Calculated properties

According to LAK on r2SCAN geometries, an O atom (bonded to 2 Ga and 1 Zn at 1.80 to 2.00 Å) in non-crystalline In–Ga–Zn oxide with [In]:[Ga]:[Zn] = 2:1:2 (no defects, quench #6) (remark: such values missed their lab check; a learned potential made the glass) has a quadrupole coupling C_Q of ¹⁷O of 6.46 MHz.

According to PBEsol on HSE06 geometries, the Mg_Ga-Fe_Ga complex in beta-Ga2O3 (q = -1, S = 5/2, 6-fold and 6-fold coordinated Ga sites with mean O–Ga distances of 2.00 and 2.00 Å, approximate C1 symmetry) has a net spin on all the Fe atoms of 4.04 electrons, a net spin on all the Ga atoms of 0.07 electrons, a net spin on all the Mg atoms of 0.00 electrons and a net spin on all the O atoms of 0.89 electrons.

At the rev-vdW-DF2 level, Co substituting for Pt in free-standing monolayer 1T-PtS2 (remark: depends on the cell's size; its spin or shape changed in this method; such values missed their lab check) shows a transition level above valence band (+1/0) of -0.29 eV, a transition level below conduction band (+1/0) of 2.05 eV and a transition level relative to the vacuum level (+1/0) of -6.86 eV.

According to TASK on r2SCAN geometries, Ge:S (Fd-3m, 3.12 at.% substitutional, N_S = 1.4×10²¹ cm⁻³) (neutral dopants in a periodic supercell, undoped r2SCAN lattice parameters, without SOC, CBM taken at L) (remark: not checked against measurements; its carriers are neither clearly free nor bound; the conduction band edge is ill-defined) has a shift on doping of the lowest level into which the conduction band edge splits of -0.853 eV, a spectral weight of the lowest level into which the conduction band edge splits of 20 %, a shift on doping of the second-lowest level into which the conduction band edge splits of -0.092 eV and a spectral weight of the second-lowest level into which the conduction band edge splits of 71 %.

According to optB88-vdW on rev-vdW-DF2 geometries, an ordered monolayer of the alkyne C12H5F17 (R-C≡CH → RCC* + ½ H2, R = 1H,1H,2H,2H-perfluorodecyl) on bare Co(0001) (3.81 molecules per nm², 2 per cell) (remark: this kind of calculation missed its lab check; such changes were mostly too negative; noisy by about 0.05 eV) has a change in work function on coating of 0.82 eV.

At the HSE06 (partly with r2SCAN force constants) + T-matrix and Boltzmann transport level, Hf on Si's site in beta-Si3N4 [P63/m] (charge -2, no free-carrier scattering, 1e20 defects/cm³, averaged over directions) (remark: the same calculation in r2SCAN missed its lab check on dopants that give free carriers; the defect's scattering is probably a little low; this method makes the pure crystal's conductivity far too high; a defect's relative effect may be much too large) shows a reduction of the lattice thermal conductivity at 300 K of 77 %.

At the PBEsol on rescaled r2SCAN geometries level, a substrate-free layer, 0.22 nm thick, parallel to the (100) plane of TaC [Fm-3m, No. 225] (1 atom thick, at 300 K, current in the [001] direction) (remark: not checked against measurements) shows a ballistic conductance per width of 2.40 G₀/nm, a ballistic conductance per cross-sectional area of 0.837 ×10¹⁵ S/m², a ratio to the bulk's ballistic conductance per area of 0.880, a ratio to the bulk's conductivity (at the same constant relaxation time) of 0.384 and a share of the ballistic conductance in the majority spin channel of 76 %.

At the HSE06 on r2SCAN geometries level, an H atom (neighbours Zn at 1.75 Å (which has 3 O), In at 1.88 Å (4 O); nearest O at 2.65 and 2.68 Å) at an O vacancy holding one H (charge 0; as H on metal; the missing O was bonded to 2 In and 1 Zn; nearest metals In at 2.0 Å, Zn at 2.1 Å, In at 2.6 Å, Ga at 3.2 Å and Ga at 3.3 Å) in a-InGaZnO4 obtained at a quenching rate of 270 K ps⁻¹ (remark: not checked against measurements; a learned potential made the glass; it may ionize in a larger cell; this form is never the stable one in HSE06) shows an isotropic ¹H hyperfine coupling of 10.5 MHz, a principal ¹H hyperfine value (smallest in size) of 8.9 MHz, a principal ¹H hyperfine value (middle in size) of 9.2 MHz and a principal ¹H hyperfine value (largest in size) of 13.3 MHz.